Computed values

SrRbCl3 (space group Pm-3m)
functional: r2SCAN
volume: 36.0 Å³/atom

Hg3PbLi2Cl12 (space group C2/m)
functional: HSE06+D3
net magnetic moment: 0.00 μB/atom

MoS2: monolayer MoS2 with 1 Mo and 2 S removed, structure 081b89
functional: our DFT code (PBEsol)
energy from the start: -0.75 eV

Ni4SmNdSi4 (space group P4/mmm)
functional: r2SCAN
remark: 4f moments left out
net magnetic moment: 0.00 μB/atom

MgTe doped to 10^18 cm⁻³ with lithium and grown at 1000 °C with the anion chemical potential a fraction 0.4 of the way from the anion-poor to the anion-rich limit
functional: VASP (PBEsol with hybrid band edges)
remark: an upper limit
log10 of the holes per cm³: 0.0000

cubic SnCsCl3 (space group Pm-3m)
functional: r2SCAN+rVV10
net magnetic moment: 0.00 μB/atom

InNaTe2O8 (space group C2/m)
functional: r2SCAN
formation energy: -1.24 eV/atom

Tl2K2OBr2 (space group I4/mmm)
functional: rev-vdW-DF2
formation energy: -1.15 eV/atom

Th4LiSb2Te3 (space group P6_3/mmc), (0001) face
functional: r2SCAN+rVV10
work function: 3.16 eV

GaInBeTe4 (space group I-4), (102) face
functional: HSE06, with the vacuum from r2SCAN+rVV10
ionisation energy by HSE06: 5.54 eV
electron affinity by HSE06: 3.91 eV

Pt4Al4H (space group R3), no spin
functional: r2SCAN
formation energy: -0.85 eV/atom

Ru3Ir3Pt2P4 (space group P-43m)
functional: r2SCAN
volume: 14.3 Å³/atom

PdCaSi3 (space group I4mm), (110) face
functional: r2SCAN
surface energy: 0.95 J/m2

L12 Ir3Zr, (111) face
functional: PBE
surface energy: 2.38 J/m2

1.5-µm-thick AlSb layer doped at 1 × 10¹⁵ cm⁻³
functional: VASP (PBE)
remark: an upper limit
log10 of the tunnelling current at breakdown: -20 A/cm²

Hf2S (space group P6_3/mmc), (10-10) face
functional: r2SCAN+rVV10
surface energy: 2.08 J/m2

Os2La2Br (space group P-6m2)
functional: r2SCAN
volume: 27.7 Å³/atom

Hf2KSe4 (space group P2/m)
functional: PBE
formation energy: -1.37 eV/atom

Cu: the Cu(111) surface with 1 Cu, 2 O and 1 S added, structure 16718a
functional: our DFT code (PBEsol)
energy from the start: -0.87 eV

WS2, doped with 10^20.05 cm⁻³ Nb, grown at 1100 °C with anion share 0.5
functional: VASP (PBEsol with hybrid band edges)
log10 of the holes per cm³: 19.01
acceptor level: 0.186 eV
log10 of the solubility per cm³: 20.40
supersaturation: -0.326 eV

two-thirds H-terminated, one-third As-terminated Si(111) surface held at −2% strain
functional: VASP (PBE)
grafting energy: -0.222 eV per site
ionisation potential: 4.60 eV
electron affinity: 4.24 eV

OsRe4TiN2 (space group P-6m2), no spin
functional: r2SCAN
calculated band gap: 0.00 eV

threefold vacancy beside Sn in polar HfO2 at Δμ(O) = −4 eV
functional: VASP (PBEsol, Makov-Payne)
depth of the first electron: 2.67 eV
optical depth of the first electron: 3.86 eV
binding energy: 0.162 eV

Ga4Cr2Hf (space group I4/mmm)
functional: r2SCAN
volume: 15.6 Å³/atom